{"formula": "NiAs-type CrSb", "xc": "r²SCAN+rVV10", "total magnetic moment per atom [Bohr magnetons per atom]": 0.00}
{"formula": "intermetallic PaHfMoRe₃", "sg": "P6₃mc, No. 186", "xc": "DFT (r2SCAN)", "total magnetic moment per atom [Bohr magnetons per atom]": 0.00}